compound & space group & system & method & result \\
\hline
W3GaC2 & P63/mmc & - & r²SCAN & electronic DOS in a window of about ±0.4 eV centered on the Fermi energy 0.581 states/eV per atom \\
cesium nickel oxide Cs3NiO2 & P4_2/mnm & - & GGA-PBEsol & electronic DOS in a window of about ±0.4 eV centered on the Fermi energy 0.466 states/eV per atom; spin polarization ratio near the Fermi energy -97.82 %; maximum spin magnetic moment on a single atom 0.747 μ_B \\
Sn3Cd3Se2Te4 & Cm & - & DFT-LDA & electronic DOS in a window of about ±0.4 eV centered on the Fermi energy 0.215 states/eV per atom \\
C8H6N2O2Te4 & P-1 & at 1.5 GPa & r2SCAN+D3(BJ)+SOC & electronic DOS in a window of about ±0.4 eV centered on the Fermi energy 0.070 states/eV per atom \\